| Formula | System | Method | Remark | Result |
|---|---|---|---|---|
| the reaction Ti(NH)I* → Ti(HI)N* on N/Ti-terminated TiN(100) | - | r²SCAN+rVV10//rev-vdW-DF2 | this method puts whole depositions too far uphill | reaction energy (each species adsorbed separately) 3.04 eV |
| HF + SiH3(GeH3) reaction yielding SiH2F(GeH3) + H2 in water | pure water as a continuum only, non-dissociated solutes at 1 mol/L | ωB97M-V/C-PCM//B3LYP-D4 | checked against only a few measurements | Gibbs energy of reaction at 25 °C -85.2 kJ/mol |